optB88-vdW//rev-vdW-DF2 run on *HCHO → *CH2 + *O on CH2CHCHCH2*-precovered Ru(0001), 2.0 CH2CHCHCH2* nm⁻², slab cell with a surface area of 1.02 nm² (remark: the same calculation in rev-vdW-DF2 missed its lab check on clean surfaces' barriers; any barrier to entering the layer is left out) finished: energy of the transition state relative to the gas-phase reactant = -0.56 eV